Simulation summary

Formula & Functional & Mean Hubbard parameter U for the p states of the most electronegative anion (ACBN0) [eV] \\
\hline
sphalerite (ZnS) & PBEsol with ACBN0's U's & 4.6 \\